Computed values

Formula; Space group; System; Method; Remark; Result
Cu₃Au(111) on top of WC-terminated W₂C(110) (ζ-Fe2N type); -; -; r²SCAN+rVV10; -; "reversible work per unit area to separate the interface into two free surfaces 3.35 J m-2; work of adhesion (capped at twice the metal surface energy) 3.26 J m-2; contact angle θ 0 degrees; interfacial distance 1.49 Å"
ZnSe(110) [F4̄3m] grown on ZrOS(110) [P2₁3]; -; -; r²SCAN+rVV10; -; "work per unit area to separate the interface into two free surfaces 1.10 J m-2; shortest nearest-neighbour distance across the interface 2.32 Å; interface dipole Δ 0.412 eV"
TbHg(111) [Pm3̄m] grown on Sr₃P₂O₈(0001) [R3̄m]; -; -; r²SCAN+rVV10; -; "shortest nearest-neighbour distance across the interface 2.64 Å; interface dipole Δ 3.13 eV"
IrGe₄(0001) [P3₁21] on top of SiO₂(101̄0) [P3₂21]; -; -; r²SCAN+rVV10 with HSE06 band edges; this method failed a lab check: a barrier's change between two metals on one substrate; "ΦBn 3.81 eV; ΦBp 4.06 eV"
Cu(111) [Fm3̄m] grown on CaMg₂As₂(0001) [P3̄m1]; -; -; r²SCAN+rVV10; -; "shortest nearest-neighbour distance across the interface 2.45 Å; interface dipole Δ 1.85 eV"
film of AuAl₂ on CdTe(001); -; -; r²SCAN with HSE06 band edges; "this method failed a lab check: a barrier's change between two contacts on one III–V crystal; this method failed a lab check: a barrier's change between two nitrides or other such compounds on Si or Ge"; "ΦBn 0.124 eV; ΦBp 1.12 eV"
RbSmSe₂(101̄4) [R3̄m] on top of Li₃NbO₄(110) [I4̄3m]; -; -; r²SCAN+rVV10 with HSE06 band edges; 4f levels left out; "valence band offset (RbSmSe₂ relative to Li₃NbO₄) 2.74 eV; conduction band offset (RbSmSe₂ relative to Li₃NbO₄) -0.237 eV"
F-43m ZnSe(110) on P-4m2 Si3Ge(112) [diamond structure (110)]; -; -; r²SCAN+rVV10 with HSE06 band edges; -; "valence band offset (ZnSe relative to Si₃Ge) -1.24 eV; conduction band offset (ZnSe relative to Si₃Ge) 0.275 eV"
cadmium gallate(0 0 1) surface; Pnma, #62; another cut; r2SCAN; -; specific surface energy 1.22 J m-2
BaAs2P; C2/m; -; HSE06; -; "calculated smallest direct gap 0.46 eV; calculated energy gap including spin-orbit interaction 0.34 eV"
BaO₂(001) [I4/mmm] on top of Si(100) [Fd3̄m]; -; -; r²SCAN+rVV10 with HSE06 band edges; -; "valence band offset (BaO₂ relative to Si) -3.62 eV; conduction band offset (BaO₂ relative to Si) -0.882 eV"
SnSe/GaSe heterobilayer; -; -; HSE06 with r²SCAN's spin-orbit shift; -; "calculated Eg(GaSe) 2.98 eV; calculated Eg(SnSe) 1.51 eV"